{"compound": "CrCo5", "system": "(100) thin film, slab thickness ca. 7 Å, Miller indices {110} in the underlying cubic lattice, Mn substitution at the outermost Co positions", "method": "DFT (LDA)", "remark": "doubtful", "calculated energy band gap [eV]": 0.0}
{"compound": "HfTaN2", "space_group": "P-3m1", "system": "Zr_Hf, on 1 of 9 sublattice sites", "method": "DFT (r2SCAN)", "energy of substitution [eV]": -0.2}
{"compound": "cubic KTaO3", "system": "Cr_Ta, 25% Cr doping", "method": "DFT (r2SCAN)", "lattice constant a [Å]": 3.980, "avg. dopant–NN distance (6 neighbors) [Å]": 1.939, "change in average atomic volume [%]": -1.219}
{"compound": "BaSc4Al5", "space_group": "P4/mmm", "system": "(101) surface, 13.6 Å film", "method": "DFT (PBEsol)", "mean density of states in a window of roughly ±0.2 eV centred on EF [states/eV per atom]": 0.702}
{"compound": "tetragonal SrHfO3", "system": "Mg_Hf, on 1 of 8 sublattice sites", "method": "hybrid DFT (HSE06)", "calculated largest energy gap near the Fermi level [eV]": 5.175, "calculated energy of the lowest unoccupied state relative to the highest occupied state [eV]": 0.000, "total spin moment per cell [Bohr magnetons]": 2, "maximum spin magnetic moment on a single atom [Bohr magnetons]": 0.326, "measured": "undoped SrHfO3 (cubic perovskite, Pm-3m): band gap = 6.1 eV"}
{"compound": "Ca8PN4", "space_group": "F-43m", "method": "DFT (PBEsol)", "remark": "without LO-TO splitting", "highest Γ-point phonon frequency [cm⁻¹]": 473}
{"compound": "Al8PAs5Sb2", "space_group": "Cm", "system": "v_Al^× (site 1 of 8), 32-atom supercell", "method": "hybrid DFT (HSE06)", "remark": "doubtful: the moment doesn't fit the electron count, so bands are partly filled on this k-mesh", "calculated largest energy gap near the Fermi level [eV]": 0.780, "calculated energy of the lowest unoccupied state relative to the highest occupied state [eV]": 0.000, "total spin moment per cell [Bohr magnetons]": 1.5, "maximum spin magnetic moment on a single atom [Bohr magnetons]": 0.235}
{"compound": "Ti3W5", "space_group": "C2/m", "system": "v_W^× (next to 2 Ti and 12 W), 24-atom supercell", "method": "SOGGA", "mean density of states in a window of roughly ±0.4 eV centred on EF [states/eV per atom]": 1.141}
{"compound": "V3CrMn", "space_group": "Cmcm", "method": "r²SCAN+rVV10", "volume per atom [Å³/atom]": 12}
{"compound": "Ag3Cu", "space_group": "P4/nmm", "method": "r²SCAN+D3(BJ)-ATM", "formation enthalpy [eV atom⁻¹]": 0.0}
{"compound": "ZrTiSn2S8", "space_group": "P2/m", "system": "As_S (next to 2 Sn and 1 Zr), on 1 of 16 sublattice sites", "method": "r²SCAN+D3(BJ)", "mean density of states in a window of roughly ±0.4 eV centred on EF [states/eV per atom]": 0.243}
{"compound": "TaNb3Se3S3", "space_group": "Pm", "method": "WC", "calculated energy band gap [eV]": 0.0}
{"compound": "Ag9Cu(110) surface", "space_group": "P4/m", "system": "18.0 Å slab", "method": "DFT (r2SCAN)", "average nearest-neighbour interatomic distance [Å]": 2.797, "geometric slab thickness excluding atomic radii [Å]": 17.11, "minimum distance between any two atoms [Å]": 2.717}
{"compound": "Zn8Se4TeS3", "space_group": "R3m", "method": "AM05", "remark": "doubtful: it includes the strain energy of another functional's geometry", "excess enthalpy over a mechanical mixture of R3m Zn2SeTe and R3m Zn2SeS [meV/atom]": 13.38}
{"compound": "Ca6Pd5Ag", "space_group": "Cmmm", "method": "SevenNet-0 (machine-learned potential)", "remark": "without LO-TO splitting", "highest Γ-point phonon frequency [cm⁻¹]": 204}
{"compound": "cubic TiC", "system": "Si_C, on 1 of 27 sublattice sites", "method": "DFT (PBEsol)", "mean density of states in a window of roughly ±0.4 eV centred on EF [states/eV per atom]": 0.175}
{"compound": "Ti4AlGeC2", "space_group": "P-6m2", "method": "DFT (r2SCAN)", "lattice constant a [Å]": 3.074, "cell parameter along the c axis [Å]": 13.29}
{"compound": "AgMnSe2(10-10) surface", "space_group": "P-3m1", "system": "9.8 Å slab", "method": "DFT (PBEsol)", "calculated energy band gap [eV]": 0.0}
{"compound": "Nb2Fe(100) surface", "space_group": "I4/mmm", "system": "7.8 Å slab", "method": "r²SCAN+rVV10", "electron work function [eV]": 4.0}
{"compound": "Li2MgNi3H9", "space_group": "P-3m1", "method": "mBEEF", "mean density of states in a window of roughly ±0.4 eV centred on EF [states/eV per atom]": 0.135}
{"compound": "SrGe2(11-20) surface", "space_group": "R-3m", "system": "4.1 Å slab", "method": "PBEsol+D3(BJ)", "electron work function [eV]": 2.9}
{"compound": "Al2S2Se", "space_group": "I41md", "method": "DFT (r2SCAN)", "volume per atom [Å³/atom]": 24}
{"compound": "Hf2Mo2C3", "space_group": "P-1", "system": "neutral Hf interstitial, 35-atom cell", "method": "DFT (r2SCAN)", "mean density of states in a window of roughly ±0.4 eV centred on EF [states/eV per atom]": 0.374}
{"compound": "ScZrTaO6(100) surface", "space_group": "P42nm", "system": "9.6 Å slab", "method": "hybrid DFT (HSE06)", "conduction band minimum below the vacuum level [eV]": 3.6}